crystal; symmetry; method; result
NbRuWTe6; P21; r2SCAN+rVV10; "density ρ 8.09 g/cm^3; formation energy ΔE_cp relative to the most competing phases 24 meV atom⁻¹; cohesive energy of the solid 4.43 eV atom⁻¹; D(E_F) 0.18 per eV per atom"
AgZnAlO3; P1; r2SCAN meta-GGA; "density ρ 6.08 g/cm^3; formation energy ΔE_cp relative to the most competing phases 41 meV atom⁻¹; cohesive energy of the solid 4.70 eV atom⁻¹"
FePd2Be3; P4/mmm; DFT (PBEsol); "density ρ 8.03 g/cm^3; formation energy ΔE_cp relative to the most competing phases 33 meV atom⁻¹; D(E_F) 0.39 per eV per atom"
Mg2MoO4; Fd-3m; r2SCAN+U; "density ρ 4.46 g/cm^3; formation energy ΔE_cp relative to the most competing phases 112 meV atom⁻¹"